First-principles data

We ran PBEsol + Landauer transport on the Σ17 (530)[001] symmetric tilt boundary in bcc tungsten containing fluorine impurities (substituted for W, areal solute concentration 1.14 atoms/nm²) (remark: the same calculation in r2SCAN missed its lab check on pure metals' clean boundaries; may not be converged) and found that its Δγ$_{GB}$ (specific resistance change from the clean GB) is -0.1 fΩ m², its specific resistance (resistance × area) is 1.29 fΩ m², its mean electron reflectivity is 54.4 % and its conductance per area from the Landauer formula is 0.4205 ×10¹⁵ S/m².

When Ta at the Σ9 (111)/(-1-15)[1-10] asymmetric tilt grain boundary in fcc Cu (substituting for Cu, 3.01 solute atoms per nm²) is calculated with PBEsol + Landauer transport (remark: the same calculation in r2SCAN missed its lab check on pure metals' clean boundaries; a lower structure may exist; the solute changed the boundary's structure; may not be converged), the Δγ$_{GB}$ (specific resistance change from the clean GB) is 0.301 fΩ m², the specific resistance (resistance × area) is 0.445 fΩ m², the average reflection probability R for electrons incident from the (111) grain is 32.8 %, the average reflection probability R for electrons incident from the ($\bar{1}$$\bar{1}$5) grain is 33.9 % and the conductance per area from the Landauer formula is 0.7495 ×10¹⁵ S/m².

We ran LDA + Landauer transport on Ni-site Mn in the Σ5 (210)/[001] symmetric tilt GB of NiAl with the CsCl structure (boundary loaded with 1.36 solute atoms per nm²) (remark: the same calculation in r2SCAN missed its lab check on pure metals' clean boundaries; what a magnetic solute adds depends strongly on the functional; may not be converged) and found that its Δγ$_{GB}$ (specific resistance change from the clean GB) is 0.142 fΩ m², its specific resistance (resistance × area) is 0.916 fΩ m², its mean electron reflectivity is 48.4 % and its conductance per area from the Landauer formula is 0.5285 ×10¹⁵ S/m².

When B impurity at the hcp Ru (20$\bar{2}$1)[1$\bar{2}$10] symmetric tilt GB (interstitial, 4.18 solute atoms/nm²) is calculated with LAK + Landauer transport (remark: the same calculation in r2SCAN missed its lab check on pure metals' clean boundaries; may not be converged), the Δγ$_{GB}$ (specific resistance change from the clean GB) is 0.017 fΩ m², the specific resistance (resistance × area) is 0.484 fΩ m², the mean electron reflectivity is 42.1 % and the conductance per area from the Landauer formula is 0.8712 ×10¹⁵ S/m².

When Mn at the Σ3(112)[1$\bar{1}$0] symmetric tilt GB in fcc Ir (substituted for Ir, areal solute concentration 5.52 atoms/nm²) is calculated with r2SCAN + Landauer transport (remark: this method missed its lab check on pure metals' clean boundaries; what a magnetic solute adds depends strongly on the functional; may not be converged), the Δγ$_{GB}$ (specific resistance change from the clean GB) is 0.287 fΩ m², the specific resistance (resistance × area) is 0.861 fΩ m², the mean electron reflectivity is 63.2 % and the conductance per area from the Landauer formula is 0.7340 ×10¹⁵ S/m².

We ran PBEsol + Landauer transport on Sn substituting for Cu at the Σ5 (310)[001] symmetric tilt grain boundary in θ-CuAl2 (boundary loaded with 2.2 solute atoms per nm²) (remark: the same calculation in r2SCAN missed its lab check on pure metals' clean boundaries; may include another fault beside the boundary; the solute changed the boundary's structure; may not be converged) and found that its Δγ$_{GB}$ (specific resistance change from the clean GB) is 0.149 fΩ m², its specific resistance (resistance × area) is 0.596 fΩ m², its mean electron reflectivity is 36.3 % and its conductance per area from the Landauer formula is 0.6093 ×10¹⁵ S/m².